Calculated properties

DFT (r2SCAN) run on Ni2RhBi4 (C2/m) finished: minimum Ni–Bi interatomic distance = 2.64 angstrom, minimum Rh–Bi interatomic distance = 2.74 angstrom
DFT (r2SCAN) run on Hf2Al (No. 194) finished: minimum Hf–Al interatomic distance = 2.78 angstrom, NN Hf–Hf separation = 2.94 angstrom
DFT (r2SCAN) run on Li2PuF6 (No. 162) finished: minimum Li–F interatomic distance = 2.00 angstrom, minimum Pu–F interatomic distance = 2.17 angstrom
DFT (r2SCAN) run on Mg5CuAg2 (No. 55) finished: minimum Mg–Cu interatomic distance = 2.67 angstrom, minimum Mg–Ag interatomic distance = 2.83 angstrom
DFT (r2SCAN) run on HfIrGe (Pnma) finished: minimum Ir–Ge interatomic distance = 2.49 angstrom, minimum Hf–Ge interatomic distance = 2.80 angstrom
DFT (r2SCAN) run on Hf2Ti3In (No. 26) finished: NN Ti–Ti separation = 2.88 angstrom, minimum Hf–Ti interatomic distance = 2.94 angstrom, minimum Ti–In interatomic distance = 2.94 angstrom, minimum Hf–In interatomic distance = 3.02 angstrom
DFT (r2SCAN) run on Ti4CuO2 (No. 63) finished: minimum Ti–O interatomic distance = 2.05 angstrom, minimum Ti–Cu interatomic distance = 2.49 angstrom
DFT (r2SCAN) run on NdPt2Ge2 (No. 129) finished: minimum Pt–Ge interatomic distance = 2.47 angstrom, minimum Nd–Ge interatomic distance = 3.28 angstrom
DFT (r2SCAN) run on CrCoGe (No. 62) finished: minimum Co–Ge interatomic distance = 2.32 angstrom, minimum Cr–Ge interatomic distance = 2.60 angstrom
DFT (r2SCAN) run on MgRuSb (No. 62) finished: minimum Ru–Sb interatomic distance = 2.59 angstrom, minimum Mg–Ru interatomic distance = 2.81 angstrom
r2SCAN+rVV10 run on C10H6Br2Cl2CuF2N2 (No. 14) finished: minimum C–H interatomic distance = 1.08 angstrom, minimum C–N interatomic distance = 1.33 angstrom, minimum C–F interatomic distance = 1.34 angstrom, minimum C–Br interatomic distance = 1.89 angstrom, minimum Cu–N interatomic distance = 1.98 angstrom, minimum Cu–Cl interatomic distance = 2.27 angstrom
DFT (r2SCAN) run on EuBiVO5 (No. 2) finished: minimum V–O interatomic distance = 1.70 angstrom, minimum Bi–O interatomic distance = 2.12 angstrom, minimum Eu–O interatomic distance = 2.46 angstrom
r2SCAN+rVV10 run on Rb2KAg3As2 (No. 166) finished: minimum Ag–As interatomic distance = 2.55 angstrom, minimum Rb–As interatomic distance = 3.38 angstrom, minimum Rb–K interatomic distance = 3.87 angstrom
DFT (r2SCAN) run on Y5RuPd2 (No. 55) finished: minimum Y–Ru interatomic distance = 2.68 angstrom, minimum Y–Pd interatomic distance = 2.95 angstrom
r2SCAN+rVV10 run on Eu2GeI6 (P-31m) finished: minimum Ge–I interatomic distance = 3.03 angstrom, minimum Eu–I interatomic distance = 3.22 angstrom
DFT (r2SCAN) run on TiVCr (No. 38) finished: NN Cr–Cr separation = 2.39 angstrom, minimum V–Cr interatomic distance = 2.42 angstrom, minimum Ti–Cr interatomic distance = 2.76 angstrom, minimum Ti–V interatomic distance = 2.77 angstrom
DFT (r2SCAN) run on Co3Ni4Pd (No. 12) finished: NN Co–Co separation = 2.42 angstrom, minimum Co–Ni interatomic distance = 2.42 angstrom, minimum Ni–Pd interatomic distance = 2.54 angstrom
DFT (r2SCAN) run on LiPd2Al4 (No. 166) finished: minimum Pd–Al interatomic distance = 2.54 angstrom, minimum Li–Al interatomic distance = 2.65 angstrom
r2SCAN+rVV10 run on CsNpCl6 (No. 166) finished: minimum Np–Cl interatomic distance = 2.51 angstrom, minimum Cs–Cl interatomic distance = 3.88 angstrom
DFT (r2SCAN) run on Mg2Rh3P (No. 166) finished: minimum Rh–P interatomic distance = 2.37 angstrom, minimum Mg–Rh interatomic distance = 2.71 angstrom
DFT (r2SCAN) run on Zr6In5Sn (No. 71) finished: minimum Zr–Sn interatomic distance = 3.09 angstrom, minimum Zr–In interatomic distance = 3.10 angstrom, NN In–In separation = 3.12 angstrom
DFT (r2SCAN) run on Sr2ZnMnO2S2 (No. 156) finished: minimum Zn–O interatomic distance = 1.88 angstrom, minimum Mn–O interatomic distance = 1.92 angstrom, minimum Sr–O interatomic distance = 2.41 angstrom, minimum Zn–S interatomic distance = 2.43 angstrom, minimum Mn–S interatomic distance = 2.44 angstrom
r2SCAN+rVV10 run on CsLiPu2S4 (No. 63) finished: minimum Li–S interatomic distance = 2.38 angstrom, minimum Pu–S interatomic distance = 2.77 angstrom, minimum Cs–S interatomic distance = 3.42 angstrom
DFT (r2SCAN) run on CeRu2P2 (No. 139) finished: minimum Ru–P interatomic distance = 2.35 angstrom, minimum Ce–P interatomic distance = 3.14 angstrom